1. γ-SnF$_{2}$ (001) (No. 92), 6.1 Å film: HSE ionisation energy 6.50 eV
2. Ge1 Ni1 Ru1 Si1 (100) (No. 4), 9.4 Å film: GGA-PBE work function Φ 4.27 eV
3. Cd2AsCl (R3m): PET-MAD-S 1.6 (machine-learned potential) G$_{H}$ 11.45 GPa, aggregate Young's modulus Y (VRH) 30.90 GPa, C$_{11}$ 70.26 GPa, C$_{12}$ 41.46 GPa, C$_{13}$ 17.17 GPa, C$_{33}$ 39.61 GPa
4. Al1 Ga1 O3 (No. 148), oxygen-site nitrogen, 16.7% N: GGA-PBE net spin magnetisation per cell 1 μB, maximum spin magnetic moment on a single atom 0.565 μB
5. Bi1 Ge1 Sb1 Te4 (No. 160), sheet, 2 layers: rev-vdW-DF2 (remark: doubtful) ionisation energy 4.84 eV
6. Ge3 Y4 (No. 220), germanium-site arsenic, 8.33% As: r²SCAN DOS within ~0.4 eV of E$_{F}$ 0.530 states/eV per atom
7. SnSiO4 (P-421m), neutral Si vacancy, 24-atom cell: GGA-PBEsol average outward displacement of the defect's nearest neighbors 0.134 Å, maximum displacement of a host atom from its unrelaxed position 0.379 Å
8. Ru, (0001) film, about 9 Å thick, with Rh for the outermost Ru: PBEsol+SOC work function Φ 5.21 eV
9. TiSiC2 (P3m1), (11-20) surface, 8.1 Å film: r²SCAN (remark: doubtful: it includes the strain energy of another functional's geometry) E$_{surf}$ 2.04 J/m^2
10. pyrite-type RuS2 (Pa-3), (001) surface, 5.6 Å film: r²SCAN average nearest-neighbour interatomic distance 2.205 Å, distance between the top and bottom atomic planes of the slab 4.014 Å, smallest interatomic separation 2.182 Å
11. α′-CoFe, iron-site tin, 1 in 16: GGA-PBEsol net spin magnetisation per cell 67.31 μB, maximum spin magnetic moment on a single atom 2.719 μB
12. D022 TaAl3 (I4/mmm), (100) surface, 15.3 Å film: r²SCAN DOS within ~0.2 eV of E$_{F}$ 0.299 states/eV per atom
13. Cd1 F8 Mg3 (No. 12), fluorine-site oxygen (site 3 of 3), 12.5% O: r²SCAN a-axis lattice constant 9.217 Å, cell parameter along the b axis 6.391 Å, lattice parameter c 4.857 Å, average nearest-neighbor distance at the 3-coordinate dopant site 2.086 Å, ΔV/V (per-atom volumes) 1.094 %
14. Al1 N1 (No. 216), aluminum-site indium, 1 in 27: LAK (remark: doubtful: it includes the strain energy of another functional's geometry) substitution energy E$_{sub}$ 3.64 eV
15. Se1 Te1 W1 (No. 58), sheet, 1 layer: GLLB-SC directionally averaged hole effective mass (harmonic mean) 0.444 m_e
16. Fe2Co (Fmmm): DFT-LDA DOS within ~0.2 eV of E$_{F}$ 0.950 states/eV per atom, average Fermi velocity 3.192 10⁵ m/s, degree of spin polarisation around E$_{F}$ -29.17 %, maximum spin magnetic moment on a single atom 2.401 μB
17. Ta1 W4 Y1 (No. 216), tantalum-site niobium, 1 in 4: GGA-PBEsol DOS within ~0.4 eV of E$_{F}$ 0.483 states/eV per atom
18. Au1 Cu1 Sn8 (010) (No. 21), 12.2 Å film: GGA-PBE DOS within ~0.2 eV of E$_{F}$ 0.514 states/eV per atom
19. Mg1 O10 P2 Ti2 (No. 14), neutral titanium self-interstitial, 30-atom cell: PBE+U net spin magnetisation per cell 0.000 μB, maximum spin magnetic moment on a single atom 0.715 μB
20. Al1 Ga1 N1 P1 (010) (No. 8), 5.2 Å film: HSE06@PBE ionisation energy 5.62 eV
21. MnFe2Co (P2/m), Ni substituting for Fe, 25% Ni: r²SCAN DOS within ~0.4 eV of E$_{F}$ 0.572 states/eV per atom, degree of spin polarisation around E$_{F}$ -45.42 %, net spin magnetisation per cell 19.56 μB, maximum spin magnetic moment on a single atom 3.325 μB
22. phenacite-type Ge$_{3}$N$_{4}$, germanium-site bismuth, 1 in 12: PBEsol+D3(BJ) (remark: doubtful) net spin magnetisation per cell 0.498 μB, maximum spin magnetic moment on a single atom 0.112 μB
23. Cu (Fm-3m), W substituting for Cu, 1 in 27: GGA-PBEsol DOS within ~0.4 eV of E$_{F}$ 0.477 states/eV per atom
24. WMoS4, sheet: GGA-PBEsol E$_{vac}$ − E$_{CBM}$ 4.05 eV